Calculated properties

According to HSE06, Na on Ga's site in NaGaO2 (Pna21) has a (−/2−) thermodynamic transition level above the valence band edge of 2.63 eV and a (−/2−) thermodynamic transition level below the conduction band edge of 2.03 eV.